Computed values

According to RPBE-D3//r²SCAN+rVV10, SiF4 adsorbed on Si0.5Ge0.5(100), with OH on each dimer's Si and H on its Ge, on alternate sides of the row (coverage 0.82 per nm², intact) (remark: not checked against measurements; one random arrangement of the alloy) has an adsorption energy, negative when adsorption is favourable of -0.26 eV.
According to RPBE-D3//r²SCAN+rVV10, Zr(NMe2)4 adsorbed on a free monolayer of h-BN (not dissociated, surface concentration 0.74E14 cm-2) (remark: not checked against measurements) has an adsorption energy, negative when adsorption is favourable of -0.65 eV.
According to r²SCAN+rVV10//rev-vdW-DF2, Ni(CO)4(ads) on (Ni,Si)-terminated NiSi(111) with Cl preadsorbed at 5.2 nm⁻² (lateral cell area: 1.16 nm²) (remark: the same calculation in rev-vdW-DF2 missed its lab check on clean surfaces; an adsorbed state may be short-lived) has a surface binding energy of the adsorbate, E_b (negative if bound) of -0.43 eV.
According to RPBE-D3//r²SCAN+rVV10, CoCp(CO)2 adsorbed on bare MgO(100) (not dissociated, surface concentration 0.71E14 cm-2) (remark: not checked against measurements) has an adsorption energy, negative when adsorption is favourable of -0.72 eV.